Computed values

crystal & symmetry & case & method & avg. surface energy γ$_s$ [J/m²] & average of the principal surface stresses (mean of both faces, tension positive) [N/m] \\
\hline
TiTa$_3$B$_4$ (010) & Pmm2 & terminated by TiTaB$_2$ over Ta$_2$B$_2$ and, on the other side, terminated by Ta$_2$B$_2$ over TiTaB$_2$ & r2SCAN & 4.25 & 2.1 \\